titanium cobalt nickel silicide TiCoNiSi6 (space group P3m1, #156), at 5 GPa; GGA-PBE; (V − V_0)/V_0: -3.202 %
bismuth iron oxide BiFeO3 (space group R3m, #160), at 16 GPa; GGA-PBEsol; (V − V_0)/V_0: -10.10 %
lead zirconium tin oxide Pb2ZrSnO6 (space group P4/mmm, #123), at 16 GPa; r²SCAN; (V − V_0)/V_0: -7.553 %
Nb3RuCN2 (space group I4mm, #107), at 2 GPa; r²SCAN; (V − V_0)/V_0: -0.670 %
CuSbOSe (space group R3m, #160), at 4 GPa; GGA-PBEsol; (V − V_0)/V_0: -4.645 %
NaYGe2O6 (space group P4/mmm, #123), at 8 GPa; GGA-PBEsol; (V − V_0)/V_0: -3.611 %
B2S2Te (space group I41md), at 3 GPa; GGA-PBE; (V − V_0)/V_0: -4.027 %
Sr2GeMnO6 (space group P-3m1, #164), at 1.5 GPa; GGA-PBEsol (remark: not the ground state); (V − V_0)/V_0: -1.554 %